When the Σ3 (111)[1-10] symmetric tilt grain boundary in L12 Al3Sc (tensile loading along the GB normal, 0 K, lateral cell constrained, 40 sites, minimum in-plane width 5.8 Å, GBs 12 Å apart) is calculated with RPBE (remark: not checked against measurements), the change in the ideal tensile strength from the perfect crystal's (that being pulled the same way in its smallest cell) is -10.0 %.